With PBE, we obtain for Y2RuPtGa2 (Pmn21) a shear modulus of 29.2 GPa and a Young's modulus of 81 GPa. Calculations on Li₅Yb₂BiSb₂ (I4mm) with r2SCAN+rVV10 yield a shear modulus of 29.5 GPa and a Young's modulus of 70 GPa. With r2SCAN, we obtain for SrGaGe (P6₃mc) a shear modulus of 41 GPa and a Young's modulus of 98 GPa. With r2SCAN, we obtain for Na3BSe3 (P63/m) a shear modulus of 10 GPa and a Young's modulus of 25 GPa. Calculations on Zr3Ta2BeSi3 (P63/mcm) (no spin) with r2SCAN yield a shear modulus of 114 GPa and a Young's modulus of 280 GPa. With r2SCAN, we obtain for YCuIn (P6̄2m) (spin-paired calculation) a shear modulus of 48 GPa and a Young's modulus of 121 GPa. With r2SCAN+rVV10, we obtain for NaAlGeO₄ (P2/m) a shear modulus of 47.5 GPa and a Young's modulus of 122 GPa. Calculations on NaNi₂AlO₆ (Cm) (spin-paired calculation) with r2SCAN+rVV10 yield a shear modulus of 50 GPa and a Young's modulus of 127 GPa. With r2SCAN, we obtain for LiWS2 (P-1) a shear modulus of 57.7 GPa and a Young's modulus of 143 GPa. With PBE, we obtain for V2MoN3 (R-3m) a shear modulus of 240 GPa and a Young's modulus of 582 GPa. Calculations on Eu2AlTaO6 (Fm-3m) with r2SCAN yield a shear modulus of 113 GPa and a Young's modulus of 285 GPa. Calculations on ScNi (Pm-3m) with r2SCAN yield a shear modulus of 49 GPa and a Young's modulus of 129 GPa. With r2SCAN, we obtain for MgGa2Te4 (I-4) a shear modulus of 17 GPa and a Young's modulus of 42 GPa. Calculations on YW2B6 (Immm) with PBE yield a shear modulus of 172 GPa and a Young's modulus of 419 GPa. Calculations on TaGeSi (P3₂12) with r2SCAN yield a shear modulus of 136 GPa and a Young's modulus of 325 GPa. With r2SCAN, we obtain for Hf₂NbCo₃ (P3̄m1) a shear modulus of 69.9 GPa and a Young's modulus of 184 GPa.